Calculated properties

According to HISS, cubic V-Co compound VCo [No. 221] has a total magnetic moment per atom of 1.0 μB/atom.
At the PBEsol level, cubic Hf-Fe compound HfFe5 [No. 216] (+2.4% axial strain in the [110] direction) shows a total magnetic moment per atom of 1.7 μB/atom.
According to PBEsol+SOC, TaVMoCu [F-43m] has a total magnetic moment per atom of 0.1 μB/atom.
At the r²SCAN level, tetragonal erbium bismuth oxide (Er2BiO2) [No. 139] (same cell size and shape as La2BiO2) shows a total magnetic moment per atom of 1.1 μB/atom.